Calculated properties

The (102) facet of MnFe2 intermetallic [No. 139] was studied in DFT (r2SCAN), where its electron work function equals 4.2 eV.
Within DFT (r2SCAN), the (001) facet of magnesium manganese boride MgMn2B4 [No. 71] is found to have an electron work function of 3.4 eV.